Simulation summary

[ωB97M-V//ωB97X-D3(BJ)] gas-phase dissociation Pt(CO)2(thf)⁺ → Pt(CO)2⁺ + THF, thf: tetrahydrofuran (remark: not checked against measurements; far from the other functionals): 0 K dissociation energy = 1.74 eV